Formula & Method & Remark & Formation energy (reference species: CH4(g), H2(g)) [eV] \\
\hline
CH3CHCHC adsorbed on Ru(0001) & RPBE//rev-vdW-DF2 & the same calculation in rev-vdW-DF2 missed its lab check & 4.19 \\